Q: What does DFT (PBE) give for MgPt8Ag(001) in C2/m, no. 12?
A: The WF is 5.5 eV.

Task: estimate the DFT code (r2SCAN) result for 10^18.5 cm⁻³ Al-doped 4H-SiC from growth at 1800 °C and anion share 1.
Answer: log₁₀ of the free-hole density n_h in cm⁻³ 17.83, log10 of the number of compensating elementary charges per cm³ 12.07, log10 of the solubility limit in cm⁻³ 20.28 and supersaturation in energy terms -1.34 eV

Q: What does DFT (r2SCAN) give for Cu3Au-type TiPt3?
A: The density is 17.44 g/cc, the decomposition energy (negative if stable) is -80 meV atom⁻¹, the atomisation energy per atom is 6.35 eV atom⁻¹ and the density of states at the Fermi level is 0.25 per eV per atom.

Task: estimate the r2SCAN+rVV10 result for CaBe2N2(103) in I4/mcm, no. 140.
Answer: surface energy γ 1.4 J/m²

Q: What does r2SCAN+rVV10 give for Ba2Se2S in I41md?
A: The density is 5.18 g/cc and the atomisation energy per atom is 4.51 eV atom⁻¹.

Task: estimate the VASP (r2SCAN) result for strained Si:Bi ([Bi] = 5×10¹⁶ cm⁻³, ε = −0.2%) (remark: the next with an even envelope).
Answer: level spacing ΔE (ground to next level) 20.8 meV

Q: What does the study of doping limits (r2SCAN+rVV10, against HSE06's band edges) give for Na3TlI4 in I4/mmm, no. 139?
A: The p-type pinning level E_pin − E_VBM is -1.30 eV and the depth of the n-type pinning level below the bottom of the conduction band is 1.60 eV.

Task: estimate the r2SCAN+rVV10 result for Zr12P13Se11 in Pmm2, no. 25 (without spin polarization).
Answer: volume per atom 19 A^3/atom

Q: What does DFT (r2SCAN) give for ZrCu5Al7H in Cm?
A: The enthalpy of formation is -0.3 eV atom⁻¹.

Q: What does RPBE give for YNiSn(101) in Pnma, no. 62 (remark: on (101), nearest to Ni)?
A: The dissociative adsorption barrier of gas-phase N2 (RPBE) is 0.99 eV, the dissociation barrier of adsorbed N2 (RPBE) is 1.65 eV, the RPBE energy of the N2 dissociation transition state relative to the gas-phase molecule and clean surface is 0.99 eV and the RPBE dissociative adsorption energy of N2 (adjacent fragments) is 0.23 eV.

Q: What does DFT (PBE) give for LuIn in P4/mmm, no. 123?
A: The enthalpy of formation is -0.4 eV atom⁻¹.

Q: What does r2SCAN+rVV10 give for Ba3ScPo2Se3(21-30) in P63/mcm, no. 193?
A: The surface energy γ is 0.6 J/m².